Task: estimate the r²SCAN result for an O atom (bonded to 1 In, 1 Ga and 2 Zn; 2.95 Å from the defect) at an O vacancy (charge 0; the missing O was bonded to 2 Ga and 1 Zn; nearest metals Zn at 1.4 Å, Ga at 1.7 Å, Ga at 2.8 Å, Ga at 3.6 Å and In at 3.7 Å) in amorphous InGaZnO₄ with a low mass density of 5.24 g cm⁻³ (remark: not checked against measurements; a learned potential made the glass; with the core hole its sign may differ).
Answer: initial-state O 1s core-level binding energy shift relative to the O average in the defect-free film -0.19 eV and initial-state ΔBE(O 1s) vs. the same atom without the defect -0.16 eV